ωB97M-V/SMD//B3LYP-D4 run on the third transition state in the aqueous cleavage of the Zn-O bond of Zn(OH)(H2O)2-OZn(OH)(H2O)2 (a cluster model of an oxide of In, Ga, Zn or Sn, such as IGZO or ITO) by two HF, 3 further explicit waters, etchant at 1 mol/L, its parts already together, a path on which the metal first binds the new group; at this point: Zn-O breaks finished: intrinsic atomic orbital (IAO) charge on the Zn center = 1.57 e, IAO charge q(O) of the leaving atom = -0.88 e